Calculations on KFeGeO4 (P31c) with r²SCAN yield a max. atomic spin moment ms of 4.040 μ_B. Calculations on CaIrO3 (Cmcm) (pressurized to 4 GPa) with r²SCAN yield a spin polarisation near the Fermi level of -75.38 %.